Computed values

## InGaZnO₄ (amorphous, low density, 5.53 g/cm³), Zn atom (bonded to 2 O; to 3 O without the defect; 1.39 Å from the defect) at an O vacancy holding one H (charge -1; as H on metal; the missing O was bonded to 3 In and 1 Ga; nearest metals Zn at 1.4 Å, In at 1.8 Å, In at 2.3 Å, Ga at 3.0 Å and Ga at 3.5 Å)
DFT-r2SCAN results
remark: not checked against measurements; a learned potential made the glass; metals trap two of the electrons, and in HSE06 such forms are almost never as stable as charge +1; includes a lasting rearrangement of the glass; without the cell's charged background, about 0.2 eV higher per unit of positive charge; with the core hole its sign may differ
initial-state ΔBE(Zn 1s) vs. the Zn mean in the defect-free film: 1.10 eV
Zn 1s BE shift (initial state only, same atom, defective minus pristine): 0.45 eV